First-principles data

rutile FeF2 (P42/mnm), +2% biaxial strain in the (001) plane / r2SCAN / theoretical minimum vertical band gap 1.109 eV
Al₄SbPAs₂ (Pm) / PBEsol / incompressibility 69 GPa
SnZrSe₂Te₂, atomically thin sheet, in-plane ε_xx = ε_yy = -1.2% / PBE (remark: doubtful) / DOS near E_F (about ±0.2 eV) 0.204 states/eV per atom
Ni2Pt2GeSi3 (Pm) / PBE / density 9.728 g/cm3 / average nearest-neighbor distance ⟨d_NN⟩ 2.350 angstrom / lattice parameter along the a axis 5.472 angstrom / lattice parameter b 3.491 angstrom / length of lattice vector c 5.938 angstrom / cell angle beta (conventional cell) 90.36 degrees
Sn2Si3Ge5 (R3m) / r2SCAN+rVV10 / DOS near E_F (about ±0.2 eV) 0.040 states/eV per atom
Mo₂SSe₃ (P6̄m2), (0001) biaxial strain, ε = -0.5% / PBE / theoretical minimum vertical band gap 0.959 eV
Ti3VO8 (Cm) / r2SCAN / lattice parameter along the a axis 12.21 angstrom / lattice parameter b 3.741 angstrom / length of lattice vector c 6.513 angstrom / density 3.767 g/cm3 / average nearest-neighbor distance ⟨d_NN⟩ 1.838 angstrom / cell angle beta (conventional cell) 107.0 degrees
Ga2BAl3N6 (P31m), -1% biaxial strain in the (0001) plane / LDA / reciprocal of the direction-averaged inverse hole effective mass 0.612 m_e
rock-salt ScAs (Fm-3m) / LDA / Hill-averaged Poisson ratio 0.246 / longitudinal sound velocity v_l (polycrystalline) 5.902 km s⁻¹ / v_t (polycrystal) 3.424 km s⁻¹ / θ_D from the mean sound velocity 422.4 K
AlGa3O6 (R3), +3% biaxial strain in the (0001) plane / PBEsol / reciprocal of the direction-averaged inverse hole effective mass 1.591 m_e
CuZnAlP₂ (Pmmm) / MACE-MPA-0 (machine-learned potential) (remark: without LO-TO splitting) / highest-frequency Γ mode without LO–TO splitting 330 cm^-1
TiC (P6₃mc) / PBEsol / DOS near E_F (about ±0.2 eV) 0.127 states/eV per atom
Si₂GeO₆ (C222), +2.25% biaxial strain parallel to (001), zero out-of-plane strain / PBEsol (remark: doubtful) / reciprocal of the direction-averaged inverse hole effective mass 2.857 m_e / elastic strain energy 10.44 meV atom⁻¹
NaMgHBr₂ (Pmmm) / MACE-MPA-0 (machine-learned potential) (remark: without LO-TO splitting) / highest-frequency Γ mode without LO–TO splitting 1451 cm^-1
AlIn₂GaO₆ (R3) / r2SCAN / electron effective mass m* 0.25 m_e
CaF2-type CoSi₂, (110) biaxial strain, ε = -1.5% / PET-MAD-S 1.6 (machine-learned potential) (remark: without LO-TO splitting) / highest-frequency Γ mode without LO–TO splitting 338 cm^-1
GeTi₃O₈ (P312), uniaxial [0001] strain of -3% / rigid-ion Morse (force field) (remark: doubtful) / elastic strain energy 7.019 meV atom⁻¹ / σ (uniaxial, tension positive) -3.231 GPa
Ti₂InC MAX phase / PBEsol / volume 14.7 Å3/atom
GaAl₇N₈ (Cm) / PBEsol / lattice parameter along the a axis 20.77 angstrom / lattice parameter b 3.122 angstrom / length of lattice vector c 5.405 angstrom / density 3.638 g/cm3 / average nearest-neighbor distance ⟨d_NN⟩ 1.894 angstrom / cell angle beta (conventional cell) 105.1 degrees
KScTi₂O₆ (Fm3̄m) / PBE / electron effective mass m* 0.59 m_e
BiFe2AlO6 (R3), -1.5% biaxial strain in the (0001) plane / MACE-MPA-0 (machine-learned potential) / volume 11.3 Å3/atom
MoHfTe₄ (P6̄m2) / rev-vdW-DF2 / formation enthalpy -0.43 eV per atom
Ge₃Si (P3̄m1), (112̄0) biaxial strain, ε = +2% / LDA / volume 22.3 Å3/atom
CaMgRb₂F₆ (Fm3̄m), uniaxial [001] strain of +0.5% / PET-OMat-S (machine-learned potential) / elastic strain energy 0.106 meV atom⁻¹ / σ (uniaxial, tension positive) 0.434 GPa
TaSeS, atomically thin sheet / PBEsol (remark: doubtful: it includes the strain energy of another functional's geometry) / formation enthalpy -0.96 eV per atom
HgRuP₂ (R3m) / PBE / DOS near E_F (about ±0.2 eV) 0.790 states/eV per atom / average v_F 3.745 10⁵ m/s
CrMnB₄ (Pmmm) / PET-OMat-S (machine-learned potential) (remark: not the ground state) / formation enthalpy -0.31 eV per atom
Pb₅S₂Se₃ (C2/m) / MACE-MPA-0 (machine-learned potential) / lowest optical-branch frequency at the BZ center (negative for an imaginary mode) 18.01 cm^-1
HfZrN₂ (P6̄m2), -3% biaxial strain parallel to (0001), zero out-of-plane strain / PBEsol (remark: doubtful) / average v_F 5.090 10⁵ m/s
SnNCl (P3m1), -3% axial strain along [11̄00] at fixed cross-section / LDA / theoretical minimum vertical band gap 0.957 eV
LuNi₂Si₂ (I4/mmm), (001) biaxial strain, ε = -2% / PET-MAD-S 1.6 (machine-learned potential) / elastic strain energy 7.162 meV atom⁻¹ / mean in-plane stress σ_∥ (positive = tensile) -4.148 GPa
Li2ScTa (Pmm2) / vdW-DF2 / average v_F 2.841 10⁵ m/s